Simulation summary

Task: estimate the PBEsol result for Sc3Al2N5 (C2/m) (remark: doubtful).
Answer: electron effective mass m* 0.32 m0

Q: What does MACE-MPA-0 (machine-learned potential) give for LiCaHfNbO6 (F-43m)?
A: The cell volume per atom is 13.3 Å3/atom.

Task: estimate the PET-OMat-S (machine-learned potential) result for Mg3AsBi (Cmme) (at 1 gigapascals).
Answer: cell volume per atom 26.8 Å3/atom

Task: estimate the LDA result for famatinite (Cu3SbS4) ((001) biaxial strain, ε∥ = +1.5%, ε⊥ = 0) (remark: doubtful).
Answer: electronic density of states near the Fermi level (within about 0.2 eV) 0.301 states/eV per atom